Sc6Si2C (Fm-3m) by hybrid DFT (HSE06) => theoretical band gap 0.00 eV